{"formula": "Al₂InO₆Sc", "sg": "P3̄m1", "xc": "r²SCAN", "enthalpy of formation [eV atom⁻¹]": -3.10}